DFT results

r²SCAN predicts that LaSi2 on Ge(110) has an interface energy of 0.13 J/m².

r²SCAN predicts that a Rh2P/SiGe (110) Schottky contact has an interface energy of 0.35 J/m².

r²SCAN predicts that a NbS/Si (111) Schottky contact has an interface energy of 0.10 J/m².

r²SCAN predicts that HfMo2 on α-Ga2O3(0001) has an interface energy of -3.01 J/m².

r²SCAN gives a TiRe/Si (110) Schottky contact an interface energy of 0.44 J/m².

r²SCAN predicts that an YZn/ZnSe (110) Schottky contact has an interface energy of -1.15 J/m².

r²SCAN gives a Ta2Si/Si (001) Schottky contact, with Au segregated at the interface an interface energy of 1.33 J/m².

r²SCAN gives a VSi2/β-Ga2O3 (001) Schottky contact an interface energy of 1.75 J/m².

r²SCAN gives a TiCr2/GaAs (110) Schottky contact an interface energy of 0.55 J/m².

r²SCAN gives a Ni/CdTe (110) Schottky contact an interface energy of 1.40 J/m².

r²SCAN predicts that a CoGa/Ga2AsSb (110) Schottky contact has an interface energy of 0.83 J/m².

r²SCAN gives a Ti4P3/AlN (10-10) Schottky contact an interface energy of 1.96 J/m².

r²SCAN gives a C49-TiSi2/Si (111) Schottky contact, with Ir segregated at the interface an interface energy of 0.84 J/m².

r²SCAN gives PdGa on AlGaN2(10-10) an interface energy of 1.78 J/m².

r²SCAN gives a LaPt5/Ge (110) Schottky contact an interface energy of 0.06 J/m².

r²SCAN gives a LaIr2/6H-SiC (000-1) Schottky contact an interface energy of 1.27 J/m².